{"formula": "SiI2(CH3)2 adsorbed on Cu(111)", "xc": "rev-vdW-DF2", "nearest-neighbour I_ads–Cu_surf distance [Å]": 2.90, "length of the longest C-Si bond within the adsorbed species [Å]": 1.87, "length of the longest Si-I bond within the adsorbed species [Å]": 2.51}